DFT results

TaSi2(0001) on top of Cu(111), coincidence cell 2 by r²SCAN+rVV10 -> W_sep 3.28 J/m^2, minimum interfacial distance 2.30 angstrom, ΔΦ (TaSi2 relative to Cu) -0.874 eV
AlInP2(112) [zincblende (110)] on top of RbCaF3(110) by r²SCAN+rVV10 -> W_sep 1.01 J/m^2, minimum interfacial distance 1.75 angstrom, interface dipole Δ 1.01 eV